DFT results

Ag2PO4 in Fddd, (001) surface, 8.9 Å film
functional: HSEsol
calculated band gap: 0.00 eV